Computed values

At the r2SCAN+rVV10 level, Lu-doped m-Hf0.5Zr0.5O2 (P21/c), 18.8 cat% Lu, with 4.69% compensating O vacancies (0 GPa, Hf13Zr13Lu6O61 quasirandom supercell, single configuration) (remark: the monoclinic phase is strongly distorted) shows a CN_eff(Lu) of 6.5, an average bond distance of Lu to its bonded neighbors of 2.234 Å, a CN_eff(Hf) of 6.4, an average bond distance of Hf to its bonded neighbors of 2.113 Å, a CN_eff(Zr) of 6.4 and an average bond distance of Zr to its bonded neighbors of 2.132 Å.
According to r2SCAN+rVV10, tetragonal (P42/nmc) ZrO2 co-doped with 6.25 at.% Lu and 6.25 at.% Ta (cation basis) (0 GPa, Zr28Lu2Ta2O64 quasirandom supercell, single configuration) has a CN_eff(Lu) of 7.6, an average bond distance of Lu to its bonded neighbors of 2.276 Å, a CN_eff(Zr) of 6.7, an average bond distance of Zr to its bonded neighbors of 2.153 Å, a CN_eff(Ta) of 4.9 and an average bond distance of Ta to its bonded neighbors of 1.961 Å.
According to r2SCAN+rVV10, antipolar orthorhombic (Pbca) ZrO2 with Lu on 12.5% of the cation sites and compensating vacancies on 3.12% of the O sites (stress-free, one quasi-random Zr28Lu4O62 cell) has a CN_eff(Lu) of 6.6, an average bond distance of Lu to its bonded neighbors of 2.238 Å, a CN_eff(Zr) of 6.6, an average bond distance of Zr to its bonded neighbors of 2.141 Å, a CN_eff(O) of 3.4 and an average bond distance of O to its bonded neighbors of 2.149 Å.
According to r2SCAN+rVV10, non-polar orthorhombic HfO2 (space group Pbcn) co-doped with 3.12 cat.% Lu and 3.12 cat.% Nb (0 GPa, Hf30LuNbO64 quasirandom supercell, single configuration) has a CN_eff(Lu) of 5.9, an average bond distance of Lu to its bonded neighbors of 2.185 Å, a CN_eff(Hf) of 5.8, an average bond distance of Hf to its bonded neighbors of 2.080 Å, a CN_eff(Nb) of 5.6 and an average bond distance of Nb to its bonded neighbors of 1.986 Å.
According to r2SCAN+rVV10, tetragonal (P42/nmc) HfO2 with Lu on 6.25% of the cation sites and compensating vacancies on 1.56% of the O sites (stress-free, one quasi-random Hf30Lu2O63 cell) has a CN_eff(Lu) of 7.6, an average bond distance of Lu to its bonded neighbors of 2.280 Å, a CN_eff(Hf) of 6.7, an average bond distance of Hf to its bonded neighbors of 2.142 Å, a CN_eff(O) of 3.4 and an average bond distance of O to its bonded neighbors of 2.149 Å.
According to r2SCAN+rVV10, HfO2 (polar orthorhombic Pca2₁) doped with Lu on 6.25% of the cation sublattice and charge-balanced by vacancies on 1.56% of O sites ((001) growth plane, 0% biaxial strain, disorder represented by a single quasi-random Hf30Lu2O63 supercell) has a CN_eff(Lu) of 6.3, an average bond distance of Lu to its bonded neighbors of 2.214 Å, a CN_eff(Hf) of 6.7, an average bond distance of Hf to its bonded neighbors of 2.129 Å, a CN_eff(O) of 3.4 and an average bond distance of O to its bonded neighbors of 2.132 Å.
According to r2SCAN+rVV10, ZrO2 + 12.5 at.% Lu + 12.5 at.% Ta (cation basis), orthorhombic Pbca, antipolar (0 GPa, Zr24Lu4Ta4O64 quasirandom supercell, single configuration) has a CN_eff(Lu) of 6.8, an average bond distance of Lu to its bonded neighbors of 2.229 Å, a CN_eff(Zr) of 6.8, an average bond distance of Zr to its bonded neighbors of 2.148 Å, a CN_eff(Ta) of 6.7 and an average bond distance of Ta to its bonded neighbors of 2.048 Å.